DFT results

the reaction CH3CH2OH* → CH3CH2O* + H* on Ru(0001) precovered with 2.9 tmm per nm², 1.02 nm² cell, tmm: trimethylenemethane by rev-vdW-DF2 (remark: this method missed its lab check on clean surfaces' barriers) => transition-state energy relative to the adsorbed reactant 0.73 eV, reverse reaction barrier with respect to separately adsorbed products 1.16 eV, saddle-point energy with respect to the gaseous reactant 0.41 eV
elementary step Si₂Cl₆* → SiCl₂SiCl₃* + Cl* on CoSi(100) (Co/Si termination) precovered with 6.8 Cl nm⁻², 1.17 nm² of surface per periodic cell by rev-vdW-DF2 (remark: this method missed its lab check on clean surfaces' barriers) => transition-state energy relative to the adsorbed reactant 2.26 eV, saddle-point energy with respect to the gaseous reactant 1.79 eV